At the r2SCAN level, an O atom (bonded to 5 Zn; 2.71 Å from the defect) at an O vacancy (charge 0; the missing O was bonded to 2 In and 2 Zn; nearest metals In at 1.5 Å, Zn at 2.0 Å, In at 2.5 Å, Zn at 2.5 Å and Zn at 3.3 Å) in amorphous In-Zn oxide (In:Zn = 1:5) (remark: such values missed their lab check; a learned potential made the glass; includes a lasting rearrangement of the glass) shows a ¹⁷O quadrupolar coupling constant C_Q of -2.09 MHz and a quadrupolar asymmetry parameter ηQ of 0.55.
At the RPBE on r2SCAN geometries level, one impact of a neutral 25 eV Cl atom on β-Si3N4(0001), bare and reconstructed (incident along the normal, aimed at a point 0.1 Å from the highest Si atom, on a line that passes 0.10 Å from Si 0.6 Å below the top and 1.66 Å from N at the top, slab at 0 K, at the moment of the greatest force on the projectile) (remark: not checked against measurements; one trajectory, not a mean) shows a P.E. w.r.t. the resting slab and a non-interacting projectile of 14.59 eV.
At the r2SCAN on HSE06 geometries level, Zr on Al's site next to Zr on Al's site in wurtzite AlN (space group P63mc) (charge -1, spin 1/2, about Cs symmetry, nucleus: Al with 4 N at 1.87 to 1.89 Å, 2.82 Å from the atom with the most spin, mean of 2 alike) shows a ²⁷Al nuclear quadrupole coupling constant (NQCC) of -3.27 MHz and an atomic spin population (Voronoi partitioning) of 0.049 electrons.
According to LAK on r2SCAN geometries, F-43m ZnSe containing 6.9×10²⁰ cm⁻³ of Al_Zn defects (3.12% of Zn sites) (periodic array of neutral dopants, at the undoped r2SCAN lattice, no spin-orbit coupling) (remark: the same calculation in HSE06 missed its lab check) has a calculated host band gap change from the same number of free electrons alone (jellium countercharge, no dopant atoms) of -0.006 eV.
At the r2SCAN on HSE06 geometries level, a pair made of a B-on-C substitution and a B-on-C substitution in 3C-CSi (space group F-43m, No. 216) (3C polytype, charge -1, spin 1/2, about C2v symmetry, nucleus: Si with 3 C at 1.89 to 1.90 Å and 1 B at 1.92 Å, 1.92 Å from the atom with the most spin, mean of 4 alike) (remark: the isotropic part lacks core polarization) shows a ²⁹Si Fermi contact term of 15.8 MHz and a b(²⁹Si) (A∥ = a + 2b) of 0.55 MHz.
According to harmonic transition-state theory on rev-vdW-DF2, BH3* → BH2* + H* on Mo(110) already carrying 2.7 × 10¹⁴ N(CH3)2/cm² (1.12 nm² cell) (remark: this method missed its lab check on clean surfaces' barriers) has a log₁₀ of the forward rate constant kf (s⁻¹) at 200 °C of 11.0, a log₁₀ of the forward rate constant kf (s⁻¹) at 300 °C of 11.4, a log₁₀ of the forward rate constant kf (s⁻¹) at 400 °C of 11.8 and a log10 of the backward rate constant in site⁻¹ s⁻¹ at 300 °C and unit coverages of 8.0.
According to HSE06, B on In's site next to interstitial H in zinc-blende InP (space group F-43m) (charge 0, spin 1/2, about C3v symmetry, nucleus: B with 1 H at 1.27 Å and 3 P at 2.04 Å, part of the defect, 3.21 Å from the atom with the most spin) (remark: this charge is never the stable one) has a ¹¹B nuclear quadrupole coupling eQV_zz/h of -0.91 MHz, an electric field gradient asymmetry parameter of 0.00, an atomic spin population (Voronoi partitioning) of 0.133 electrons, a s-orbital spin population in the atom's PAW sphere of 0.024 electrons and a site-projected net spin of p character (PAW sphere) of 0.106 electrons.
According to r2SCAN on r2SCAN+rVV10 geometries, intact adsorbed butanal on α-cristobalite SiO2(101) slab terminated by 2.4 Me3SiO and 2.4 OH groups per nm² of surface (coverage 0.61 per nm²) (remark: one of several forms of this termination; at best metastable, as a reacted form is lower) has a ΔE_vac (adsorbate-covered minus adsorbate-free surface) of -0.23 eV.
At the r2SCAN level, an O atom (neighbours Zn at 1.90 Å (which has 3 O), Zn at 1.95 Å (4 O), Zn at 2.02 Å (4 O), Zn at 2.16 Å (5 O); 2.62 Å from the defect) at an O vacancy holding one H (charge -1; as H on metal; the missing O was bonded to 2 In and 1 Zn; nearest metals Zn at 1.9 Å, In at 2.1 Å, In at 2.2 Å, Zn at 2.6 Å and Zn at 2.9 Å) in amorphous In-Zn oxide (In:Zn = 1:3) (remark: not checked against measurements; a learned potential made the glass; it may ionize in a larger cell; metals trap two of the electrons, and in HSE06 such forms are almost never as stable as charge +1; without the cell's charged background, about 0.2 eV higher per unit of positive charge; with the core hole its sign may differ) shows an initial-state contribution to the O 1s binding energy shift from the average over O atoms in the defect-free film of 0.06 eV and an initial-state contribution to the O 1s binding energy shift, referenced to the same atom with no defect present of 0.47 eV.
According to HSE06 on r2SCAN+rVV10 geometries, polar orthorhombic (Pca21) ZrO2 ((101) film at 0% biaxial strain, uniform polarization reversal through the tetragonal structure) (remark: not checked against measurements) has an energy barrier to polarisation reversal, ΔEb of 41.5 meV per formula unit.
According to PBEsol ΔSCF on r2SCAN+rVV10 geometries, a C atom (bonded to 2 H, N and C; one of 4 alike) of intact adsorbed SiH2(NEt2)2 on clean, distorted cubic TaN(100) surface (coverage 0.65 per nm²) (remark: not checked against measurements; the thin slab distorts; the surface is metastable, as it has a lower form; the slab is probably too thin, so it may be 0.4 eV off; the hole is probably overscreened in this small cell) has a core-level C 1s binding-energy shift (relative to C bonded to 2 H, N and C in gaseous SiH2(NEt2)2, after adding the adsorbate-free surface's work function) of -1.02 eV.
At the LAK on r2SCAN geometries level, an O atom (bonded to 4 In at 2.11 to 2.25 Å) in amorphous In2O3 (a-In2O3) (defect-free, quenched sample 6) (remark: such values missed their lab check; a learned potential made the glass) shows a ¹⁷O quadrupolar coupling constant C_Q of 1.97 MHz.
At the B3LYP-D4/C-PCM level, the wet-chemical oxidation of the Ge-Si bond of the SiGe model cluster Ge(OH)3-SiH3 by AcOOH with HF in water (3 further explicit waters, etchant at 1 mol/L, its parts already together, multistep oxidation) (remark: this method missed its lab check; ωB97M-V's barriers for Ge and SiGe are far above those from measured etch rates) shows an increase in Gibbs energy at 25 °C across the pair of points setting the barrier in ωB97M-V of 49.8 kJ/mol.
According to r2SCAN, a pair made of an O vacancy defect and a Sn-on-Ga substitution in β-Ga2O3 (on the Ga site with 6 O neighbours at a mean 2.00 Å and the O site with 4 Ga neighbours at a mean 2.01 Å, net spin 1 μB at charge +2 and 0 μB at charge +1, in a metastable form at charge +2 and +1) (remark: one charge is never the lowest (negative U); the pair isn't bound at some charges) has a ΔQ (+2/+1) of 4.20 amu^½ Å and a maximum ionic displacement between the +2 and +1 charge states of 0.34 angstrom.
At the HSE06 level, a Se-on-O substitution in cubic O3SrTi (space group Pm-3m, No. 221) (remark: the host's gap is unsure) shows an E(4+/2+) - E_VBM of 1.55 eV, an E_CBM - E(4+/2+) of 1.78 eV, an E(2+/0) - E_VBM of 1.66 eV and an E_CBM - E(2+/0) of 1.67 eV.
According to r2SCAN-D4//ωB97X-D3(BJ), the gas-phase protolysis V(N(CH3)2)4 + HCOOH → V(N(CH3)2)3(HCOO) + HN(CH3)2 (remark: the same calculation in ωB97M-V missed its lab check on activation energies) has a Δ‡H at 298 K (doublet PES, referenced to separated reactants) of -42.6 kJ/mol.